Calculated properties

With a mean-field microkinetic model on optB88-vdW//rev-vdW-DF2 (worse than guessing on published processes), we obtain for thermal ALD of Ru on Ru(0001) from RuH2(PF3)4, then NH3 (doses: 10 Pa for 2 s then 100 Pa for 10 s, with 5 s purges) (remark: this model missed its lab check; unlimited, CVD-like growth from an endless supply of gas; not yet steady) a net Ru growth per cycle (100 °C) of 0.63 atoms/nm².